{"compound": "K2ReNCl4", "space_group": "P4mm", "method": "the Bethe-Salpeter equation (on r2SCAN's bands)", "lowest singlet exciton binding energy from the Bethe–Salpeter equation [eV]": 1.659, "singlet–triplet exchange splitting of the lowest exciton [meV]": 453.0}
{"compound": "K₂ZrS₃", "space_group": "C2/c", "method": "the Bethe-Salpeter equation (on r2SCAN's bands)", "lowest singlet exciton binding energy from the Bethe–Salpeter equation [eV]": 0.658, "energy separation from S_1 to the first bright excitonic state [meV]": 0.000, "energy of the first non-dark singlet exciton relative to the lowest singlet [meV]": 0.000, "total oscillator strength of the first bright excitonic transition [per nm³]": 0.50, "f_osc (first bright exciton, optimal polarization) [per nm³]": 1.5, "singlet–triplet exchange splitting of the lowest exciton [meV]": 64.3}
{"compound": "KBaCl₃", "space_group": "P3m1", "system": "gap: G0W0", "method": "the Bethe-Salpeter equation (on r2SCAN's bands)", "lowest singlet exciton binding energy from the Bethe–Salpeter equation [eV]": 1.251, "energy separation from S_1 to the first bright excitonic state [meV]": 41, "total oscillator strength of the first bright excitonic transition [per nm³]": 0.17, "f_osc (first bright exciton, optimal polarization) [per nm³]": 0.2, "singlet–triplet exchange splitting of the lowest exciton [meV]": 258.2}
{"compound": "dipotassium trisulfide (K₂S₃)", "space_group": "Cmc2₁", "system": "gap: G0W0", "method": "the Bethe-Salpeter equation (on r2SCAN's bands)", "lowest singlet exciton binding energy from the Bethe–Salpeter equation [eV]": 0.847, "energy of the first bright exciton relative to the lowest singlet [meV]": 718, "singlet–triplet exchange splitting of the lowest exciton [meV]": 445.5}
{"compound": "tin(II) tetraborate (SnB₄O₇)", "space_group": "P2₁2₁2", "system": "gap: G0W0", "method": "the Bethe-Salpeter equation (on r2SCAN's bands)", "lowest singlet exciton binding energy from the Bethe–Salpeter equation [eV]": 0.670, "energy separation from S_1 to the first bright excitonic state [meV]": 193, "energy of the first non-dark singlet exciton relative to the lowest singlet [meV]": 193, "total oscillator strength of the first bright excitonic transition [per nm³]": 2.37, "f_osc (first bright exciton, optimal polarization) [per nm³]": 7.1, "singlet–triplet exchange splitting of the lowest exciton [meV]": 800.8}
{"compound": "Na₂TlAgF₆", "space_group": "R3", "method": "the Bethe-Salpeter equation (on r2SCAN's bands)", "lowest singlet exciton binding energy from the Bethe–Salpeter equation [eV]": 1.618, "energy separation from S_1 to the first bright excitonic state [meV]": 787, "total oscillator strength of the first bright excitonic transition [per nm³]": 0.13, "singlet–triplet exchange splitting of the lowest exciton [meV]": 316.4}
{"compound": "scandium oxide chloride (ScOCl)", "space_group": "Cmcm", "method": "the Bethe-Salpeter equation (on r2SCAN's bands)", "lowest singlet exciton binding energy from the Bethe–Salpeter equation [eV]": 1.183, "energy separation from S_1 to the first bright excitonic state [meV]": 11, "energy of the first non-dark singlet exciton relative to the lowest singlet [meV]": 11, "total oscillator strength of the first bright excitonic transition [per nm³]": 1.87, "f_osc (first bright exciton, optimal polarization) [per nm³]": 5.6, "singlet–triplet exchange splitting of the lowest exciton [meV]": 126.7}
{"compound": "RbAuCrO4", "space_group": "Cmcm", "method": "the Bethe-Salpeter equation (on r2SCAN's bands)", "lowest singlet exciton binding energy from the Bethe–Salpeter equation [eV]": 0.691, "energy of the first non-dark singlet exciton relative to the lowest singlet [meV]": 294, "singlet–triplet exchange splitting of the lowest exciton [meV]": 151.8}
{"compound": "langbeinite-type Rb₂Mg₂Cr₃O₁₂", "method": "the Bethe-Salpeter equation (on r2SCAN's bands)", "lowest singlet exciton binding energy from the Bethe–Salpeter equation [eV]": 2.614, "energy of the first non-dark singlet exciton relative to the lowest singlet [meV]": 195}
{"compound": "alpha-hafnium chloronitride", "method": "the Bethe-Salpeter equation (on r2SCAN's bands)", "lowest singlet exciton binding energy from the Bethe–Salpeter equation [eV]": 0.381, "energy separation from S_1 to the first bright excitonic state [meV]": 0.000}
{"compound": "Sn₄O(PO₄)₂", "space_group": "I4̄", "system": "gap: G0W0", "method": "the Bethe-Salpeter equation (on r2SCAN's bands)", "lowest singlet exciton binding energy from the Bethe–Salpeter equation [eV]": 0.460, "energy separation from S_1 to the first bright excitonic state [meV]": 0.000, "energy of the first non-dark singlet exciton relative to the lowest singlet [meV]": 0.000, "total oscillator strength of the first bright excitonic transition [per nm³]": 2.26, "f_osc (first bright exciton, optimal polarization) [per nm³]": 3.4, "singlet–triplet exchange splitting of the lowest exciton [meV]": 500.0}
{"compound": "diantimony trioxide (Sb₂O₃)", "space_group": "Pccn", "method": "the Bethe-Salpeter equation (on r2SCAN's bands)", "lowest singlet exciton binding energy from the Bethe–Salpeter equation [eV]": 0.209, "energy of the first non-dark singlet exciton relative to the lowest singlet [meV]": 0.000}
{"compound": "K₂GeO₂", "space_group": "P2₁2₁2₁", "method": "the Bethe-Salpeter equation (on r2SCAN's bands)", "lowest singlet exciton binding energy from the Bethe–Salpeter equation [eV]": 0.699, "energy separation from S_1 to the first bright excitonic state [meV]": 0.000, "total oscillator strength of the first bright excitonic transition [per nm³]": 1.25, "f_osc (first bright exciton, optimal polarization) [per nm³]": 3.8, "singlet–triplet exchange splitting of the lowest exciton [meV]": 502.1}
{"compound": "Li₅ON", "space_group": "R3m", "method": "the Bethe-Salpeter equation (on r2SCAN's bands)", "lowest singlet exciton binding energy from the Bethe–Salpeter equation [eV]": 0.338, "energy separation from S_1 to the first bright excitonic state [meV]": 0.000, "total oscillator strength of the first bright excitonic transition [per nm³]": 0.75, "f_osc (first bright exciton, optimal polarization) [per nm³]": 1.1, "singlet–triplet exchange splitting of the lowest exciton [meV]": 52.3}
{"compound": "Si₂PS₃", "space_group": "P2/m", "method": "the Bethe-Salpeter equation (on r2SCAN's bands)", "lowest singlet exciton binding energy from the Bethe–Salpeter equation [eV]": 0.357, "energy of the first non-dark singlet exciton relative to the lowest singlet [meV]": 296, "singlet–triplet exchange splitting of the lowest exciton [meV]": 33.3}
{"compound": "KCaIrH₆", "space_group": "F4̄3m", "method": "the Bethe-Salpeter equation (on r2SCAN's bands)", "lowest singlet exciton binding energy from the Bethe–Salpeter equation [eV]": 1.117, "energy separation from S_1 to the first bright excitonic state [meV]": 373, "total oscillator strength of the first bright excitonic transition [per nm³]": 0.45, "singlet–triplet exchange splitting of the lowest exciton [meV]": 199.8}
{"compound": "Ga₂SnGeO₂(BO₃)₂", "space_group": "P2₁/m", "system": "gap: G0W0", "method": "the Bethe-Salpeter equation (on r2SCAN's bands)", "lowest singlet exciton binding energy from the Bethe–Salpeter equation [eV]": 0.831, "energy separation from S_1 to the first bright excitonic state [meV]": 0.000, "energy of the first non-dark singlet exciton relative to the lowest singlet [meV]": 0.000, "total oscillator strength of the first bright excitonic transition [per nm³]": 2.23, "f_osc (first bright exciton, optimal polarization) [per nm³]": 6.7, "singlet–triplet exchange splitting of the lowest exciton [meV]": 568.2}
{"compound": "BaAgP3O9", "space_group": "P-6c2", "system": "gap: G0W0", "method": "the Bethe-Salpeter equation (on r2SCAN's bands)", "lowest singlet exciton binding energy from the Bethe–Salpeter equation [eV]": 1.713, "energy of the first non-dark singlet exciton relative to the lowest singlet [meV]": 1365, "singlet–triplet exchange splitting of the lowest exciton [meV]": 397.7}
{"compound": "GaSnO(BO₃)", "space_group": "Pnma", "system": "gap: G0W0", "method": "the Bethe-Salpeter equation (on r2SCAN's bands)", "lowest singlet exciton binding energy from the Bethe–Salpeter equation [eV]": 0.748, "energy separation from S_1 to the first bright excitonic state [meV]": 59, "energy of the first non-dark singlet exciton relative to the lowest singlet [meV]": 59, "total oscillator strength of the first bright excitonic transition [per nm³]": 4.94, "f_osc (first bright exciton, optimal polarization) [per nm³]": 14.8, "singlet–triplet exchange splitting of the lowest exciton [meV]": 540.5}
{"compound": "Na2SnSe3", "space_group": "Cmc21", "method": "the Bethe-Salpeter equation (on r2SCAN's bands)", "lowest singlet exciton binding energy from the Bethe–Salpeter equation [eV]": 0.350, "energy of the first non-dark singlet exciton relative to the lowest singlet [meV]": 0.000}
{"compound": "orthorhombic SnCl2", "space_group": "Pnma", "method": "the Bethe-Salpeter equation (on r2SCAN's bands)", "lowest singlet exciton binding energy from the Bethe–Salpeter equation [eV]": 0.464, "energy separation from S_1 to the first bright excitonic state [meV]": 269, "singlet–triplet exchange splitting of the lowest exciton [meV]": 351.3}
{"compound": "indium oxide chloride (InOCl)", "space_group": "Pmmn", "method": "the Bethe-Salpeter equation (on r2SCAN's bands)", "lowest singlet exciton binding energy from the Bethe–Salpeter equation [eV]": 0.455, "energy separation from S_1 to the first bright excitonic state [meV]": 0.000, "total oscillator strength of the first bright excitonic transition [per nm³]": 0.26, "f_osc (first bright exciton, optimal polarization) [per nm³]": 0.8, "singlet–triplet exchange splitting of the lowest exciton [meV]": 72.4}
{"compound": "caesium uranate (Cs₂UO₄)", "space_group": "I4/mmm", "method": "the Bethe-Salpeter equation (on r2SCAN's bands)", "lowest singlet exciton binding energy from the Bethe–Salpeter equation [eV]": 1.227, "energy separation from S_1 to the first bright excitonic state [meV]": 776, "total oscillator strength of the first bright excitonic transition [per nm³]": 1.83, "f_osc (first bright exciton, optimal polarization) [per nm³]": 2.7, "singlet–triplet exchange splitting of the lowest exciton [meV]": 565.7}
{"compound": "C₃HSe", "space_group": "Cmcm", "method": "the Bethe-Salpeter equation (on r2SCAN's bands)", "lowest singlet exciton binding energy from the Bethe–Salpeter equation [eV]": 0.385, "singlet–triplet exchange splitting of the lowest exciton [meV]": 809.5}
{"compound": "NaZrCl₄", "space_group": "P2/m", "method": "the Bethe-Salpeter equation (on r2SCAN's bands)", "lowest singlet exciton binding energy from the Bethe–Salpeter equation [eV]": 1.741, "singlet–triplet exchange splitting of the lowest exciton [meV]": 463.0}
{"compound": "CaGaCl₃", "space_group": "R3̄", "method": "the Bethe-Salpeter equation (on r2SCAN's bands)", "lowest singlet exciton binding energy from the Bethe–Salpeter equation [eV]": 0.822, "energy of the first non-dark singlet exciton relative to the lowest singlet [meV]": 122, "singlet–triplet exchange splitting of the lowest exciton [meV]": 1023.8}
{"compound": "AgSc(SO₄)₂", "space_group": "C2/m", "method": "the Bethe-Salpeter equation (on r2SCAN's bands)", "lowest singlet exciton binding energy from the Bethe–Salpeter equation [eV]": 1.500, "singlet–triplet exchange splitting of the lowest exciton [meV]": 529.9}
{"compound": "strontium hydride fluoride (SrHF)", "space_group": "P6̄2m", "method": "the Bethe-Salpeter equation (on r2SCAN's bands)", "lowest singlet exciton binding energy from the Bethe–Salpeter equation [eV]": 0.912, "energy separation from S_1 to the first bright excitonic state [meV]": 0.000, "energy of the first non-dark singlet exciton relative to the lowest singlet [meV]": 0.000, "total oscillator strength of the first bright excitonic transition [per nm³]": 5.21, "f_osc (first bright exciton, optimal polarization) [per nm³]": 7.8, "singlet–triplet exchange splitting of the lowest exciton [meV]": 413.8}
{"compound": "thallium fluorosilicate (Tl₂SiF₆)", "space_group": "Fm3̄m", "method": "the Bethe-Salpeter equation (on r2SCAN's bands)", "lowest singlet exciton binding energy from the Bethe–Salpeter equation [eV]": 0.897, "energy separation from S_1 to the first bright excitonic state [meV]": 0.000, "total oscillator strength of the first bright excitonic transition [per nm³]": 12.73, "f_osc (first bright exciton, optimal polarization) [per nm³]": 12.7, "singlet–triplet exchange splitting of the lowest exciton [meV]": 1014.3}
{"compound": "Cs₄TiGeO₆", "space_group": "Cmc2₁", "system": "gap: G0W0", "method": "the Bethe-Salpeter equation (on r2SCAN's bands)", "lowest singlet exciton binding energy from the Bethe–Salpeter equation [eV]": 1.876, "energy separation from S_1 to the first bright excitonic state [meV]": 532, "energy of the first non-dark singlet exciton relative to the lowest singlet [meV]": 0.000, "total oscillator strength of the first bright excitonic transition [per nm³]": 0.16, "f_osc (first bright exciton, optimal polarization) [per nm³]": 0.5, "singlet–triplet exchange splitting of the lowest exciton [meV]": 251.2}
{"compound": "SrCaNH", "space_group": "F4̄3m", "system": "gap: G0W0", "method": "the Bethe-Salpeter equation (on r2SCAN's bands)", "lowest singlet exciton binding energy from the Bethe–Salpeter equation [eV]": 0.493, "energy of the first bright exciton relative to the lowest singlet [meV]": 133, "energy of the first non-dark singlet exciton relative to the lowest singlet [meV]": 133, "total oscillator strength of the first bright excitonic transition [per nm³]": 0.16, "f_osc (first bright exciton, optimal polarization) [per nm³]": 0.2, "singlet–triplet exchange splitting of the lowest exciton [meV]": 25.5}
{"compound": "cesium hexachloropalladate (Cs₂PdCl₆)", "space_group": "Fm3̄m", "method": "the Bethe-Salpeter equation (on r2SCAN's bands)", "lowest singlet exciton binding energy from the Bethe–Salpeter equation [eV]": 1.561, "energy separation from S_1 to the first bright excitonic state [meV]": 1057, "energy of the first non-dark singlet exciton relative to the lowest singlet [meV]": 1057, "total oscillator strength of the first bright excitonic transition [per nm³]": 0.74, "f_osc (first bright exciton, optimal polarization) [per nm³]": 0.7, "singlet–triplet exchange splitting of the lowest exciton [meV]": 337.5}